Crystal & Space group & System & Method & Remark & Result \\
\hline
BiSbSTe$_{2}$ & - & sheet & HSE06 & doubtful & conduction band minimum below the vacuum level 4.92 eV \\
HfWO$_{4}$ & No. 123 & - & PBE & - & density of states within about 0.2 eV of the Fermi energy 0.668 states/eV per atom \\